When a surface Hf atom (bonded to 6 O, and to O of the adsorbate; 3.1 Å below the adsorbate-free surface's top heavy atom; one of 2 alike) beside adsorbed atomic O on amorphous HfO2 with 6.7 OH per nm² (coverage 0.84 per nm²) is calculated with PBEsol ΔSCF on r2SCAN+rVV10 geometries (remark: its lab check passed, but had no case like this; one small patch, and a learned potential made the glass; its calibration, in a metal, may not carry over; a bond of the surface opens; less sure for a transition metal in a compound), the Hf 4f7/2 core-electron binding energy (CEBE) from the adsorbate-free substrate's vacuum level on a scale anchored to one measured line is 20.39 eV.